First-principles data

Calculations on a freestanding HfO₂ membrane with (101) faces and 8 cation layers, derived from the polar oIII polymorph (Pca2_1) (polar axis: c, surface substitution: one O by 2 F, substitutions per face: 1, cell area: 36 Å²) with r²SCAN+rVV10 (remark: not checked against measurements; includes the effect of the field from its faces' net charge; it may have no barrier to the lower form; only metastable) yield an excess stress per face along the cell's 5.01 Å edge (positive if tensile) of -2.77 N/m, an excess stress per face perpendicular to the cell's 5.01 Å edge (positive if tensile) of 1.74 N/m and a magnitude of the shear excess stress per face along the cell's 5.01 Å edge of 0.64 N/m.